{"formula": "nickel", "sg": "No. 225", "case": "isolated 0.69 nm thick (100) slab, 4 atomic layers, 300 K, current along [001]", "xc": "DFT-PBEsol", "remark": "not checked against measurements", "ballistic Landauer conductance per width [G₀/nm]": 14.7, "ballistic conductance per unit cross-sectional area [×10¹⁵ S/m²]": 1.64, "bulk-normalized ballistic conductance per area": 0.847, "CRTA conductivity divided by the bulk value at identical τ": 0.820, "ratio of majority-spin to total ballistic conductance [%]": 30}
{"formula": "abstraction reaction Nb(CH3O)5 + OH → Nb(CH3O)4(HCHO) + H2O in the gas phase", "xc": "ωB97X-D3(BJ)", "change in entropy from reactants to products at 298 K and 1 bar [J/(mol K)]": 14.7, "zero-point energy correction to the reaction enthalpy [kJ mol⁻¹]": -5.3}
{"formula": "amorphous mixed oxide of indium, gallium and zinc in the atomic proportions 3:2:1", "case": "Ga atom (bonded to 5 O at 1.86 to 2.21 Å), defect-free, quenched sample 3", "xc": "DFT (r2SCAN)", "remark": "such values missed their lab check; a learned potential made the glass", "⁷¹Ga C_Q [MHz]": 18.0, "asymmetry ηQ of the quadrupole coupling tensor": 0.69}
{"formula": "4H-silicon carbide", "case": "substitutional As impurity at the Si site paired with interstitial C (As_Si–C_i), in its lowest form at each charge", "xc": "DFT (r2SCAN)", "remark": "not checked against measurements", "relaxation volume in charge state 0 [Å³]": 14.1, "biaxial strain coefficient of the formation energy, (001) plane, tensile strain positive, charge state q = 0 [meV/%]": -474, "strain derivative of the defect formation energy for uniaxial stress along [100] (tensile strain positive), charge state 0, minimum over defect orientations [meV/%]": -265, "highest slope of formation energy vs. tensile strain among defect orientations, uniaxial stress along [100], charge 0 [meV/%]": -40}
{"formula": "monoclinic HfO2", "sg": "P21/c", "case": "La on Hf's site next to W on Hf's site, charge 0, spin 1/2, about C1 symmetry, nucleus: O with 1 W at 2.08 Å and 3 Hf at 2.18 to 2.29 Å, 2.08 Å from the atom with the most spin", "xc": "r2SCAN on HSE06 geometries", "remark": "in a test radical the isotropic part was over 25% off the all-electron value", "¹⁷O A_iso [MHz]": -3.39, "electron–nuclear dipolar coupling constant T for ¹⁷O (A∥ = A_iso + 2T) [MHz]": -4.22}
{"formula": "zincblende zinc sulfide", "sg": "No. 216", "case": "substitutional C impurity at the S site (C_S)", "xc": "G0W0 from r2SCAN + r2SCAN relaxation energies", "remark": "the host's gap may be too narrow; not converged with the cell's size; not checked against measurements", "(-1/-2) defect level above the top of the valence band [eV]": 2.17}
{"formula": "a-InZnO (In:Zn = 2:1)", "case": "O atom (bonded to 1 In and 3 Zn; 3.53 Å from the defect) at an O vacancy (charge +2; the missing O was bonded to 2 In and 1 Zn; nearest metals In at 2.4 Å, Zn at 2.6 Å, In at 2.8 Å, In at 3.0 Å and In at 3.1 Å)", "xc": "DFT (r2SCAN)", "remark": "not checked against measurements; a learned potential made the glass; without the cell's charged background, about 0.2 eV higher per unit of positive charge; with the core hole its sign may differ", "initial-state oxygen 1s core-electron binding energy minus its mean value in the film without defects [eV]": 0.56, "O 1s binding energy shift in the initial-state approximation, relative to the same atom without the defect [eV]": 0.06}
{"formula": "α-Al2O3", "sg": "R-3c", "case": "W on Al's site, net spin 2 μB at charge -1 and 1 μB at charge -2", "xc": "HISS", "remark": "one charge is never the lowest (negative U); a lower state was found", "generalised configuration coordinate offset ΔQ between the -1 and -2 charge states [amu^½ Å]": 5.81, "maximum ionic displacement between the -1 and -2 charge states [Å]": 0.53}
{"formula": "amorphous In-Ga-Zn oxide (In:Ga:Zn = 3:1:2)", "case": "O atom (bonded to 2 In and 2 Ga; 2.82 Å from the defect) at interstitial H (charge +1; as a hydroxyl; nearest metals In at 2.5 Å, Ga at 2.5 Å, In at 2.6 Å, In at 2.7 Å and Zn at 2.8 Å)", "xc": "DFT (r2SCAN)", "remark": "not checked against measurements; a learned potential made the glass; without the cell's charged background, about 0.2 eV higher per unit of positive charge; with the core hole its sign may differ", "initial-state oxygen 1s core-electron binding energy minus its mean value in the film without defects [eV]": 0.04, "O 1s binding energy shift in the initial-state approximation, relative to the same atom without the defect [eV]": -0.06}
{"formula": "SiO2(101) (α-cristobalite, 4.9 F nm⁻²)", "case": "N atom (bonded to 2 C and Zr; one of 3 alike) of intact adsorbed Zr(NMe2)4, coverage 0.61 per nm²", "xc": "PBEsol ΔSCF on r2SCAN+rVV10 geometries", "remark": "not checked against measurements; at best metastable, as a reacted form is lower", "N 1s core-level shift relative to N bonded to 2 C and Zr in gas-phase Zr(NMe2)4 [eV]": 0.66}
{"formula": "monoclinic (P21/c) HfO2 with Y on 3.12% of the cation sites and H on 1.56% of the anion sites", "case": "stress-free, one quasi-random Hf31YO63H cell", "xc": "r2SCAN+rVV10", "mass density [g cm⁻³]": 9.999, "effective polar vibrational mode frequency [1/cm]": 350}
{"formula": "bare wurtzite ZnO(10-10)", "case": "ordered monolayer of the phosphonic acid C11H23O3P (R-PO(OH)2 → RPO3H* + H*, R = undec-10-enyl, H* on a surface anion), 2.39 molecules per nm², 2 per cell", "xc": "rev-vdW-DF2", "remark": "this kind of calculation missed its lab check; such changes were mostly too negative; protons moved, so the layer isn't quite the equation's product", "coating-induced vacuum level shift without band bending [eV]": 0.02}
{"formula": "diamond cubic silicon", "sg": "No. 227", "case": "As at a substitutional site paired with S at a substitutional site (As_Si–S_Si), charge 0, spin 1/2, about Cs symmetry, nucleus: S with 3 Si at 2.28 to 2.31 Å, part of the defect, 2.3 Å from the atom with the most spin", "xc": "r2SCAN on HSE06 geometries", "remark": "the cell is far too small for this state", "CQ(³³S) [MHz]": 29.7, "Voronoi atomic spin population ρ [electrons]": 0.024}
{"formula": "anatase titanium dioxide", "sg": "No. 141", "case": "substitutional Sc impurity at the Ti site (Sc_Ti), net spin 1 μB at charge 0 and 0 μB at charge -1", "xc": "DD-r2SCAN", "remark": "the same atoms are lower as another defect", "generalised configuration coordinate offset ΔQ between the 0 and -1 charge states [amu^½ Å]": 2.54, "maximum ionic displacement between the 0 and -1 charge states [Å]": 0.21}
{"formula": "wurtzite CdS (P63mc) with Ga on 2.78% of the Cd sites (5.5×10²⁰ cm⁻³)", "case": "periodic array of neutral dopants, at the undoped r2SCAN+rVV10 lattice, no spin-orbit coupling", "xc": "LAK on r2SCAN geometries", "remark": "the same calculation in HSE06 missed its lab check", "calculated bandgap shift of the undoped host with the same number of added electrons and a uniform compensating background [eV]": 0.000, "optical bandgap increase of the undoped host with as many excess electrons in a homogeneous neutralizing background [eV]": 1.026, "optical effective mass m*_opt of the dopant-free host with as many extra electrons and a uniform neutralizing background [m_e]": 0.382, "Drude plasma frequency of the pristine host with the same electron concentration and a uniform compensating background [eV]": 1.41}
{"formula": "monoclinic zirconia", "case": "substitutional N impurity at the O site (N_O), on the O site with 3 Zr neighbours at a mean 2.09 Å, net spin 1 μB at charge 0 and 0 μB at charge -1, in a metastable form at charge -1", "xc": "HISS", "remark": "one charge is never the lowest (negative U); such values missed their lab check", "Eem for electron capture at q = 0 (vertical, if radiative) [eV]": 2.13, "Franck-Condon photoionization energy for electron release from charge -1 [eV]": 4.67}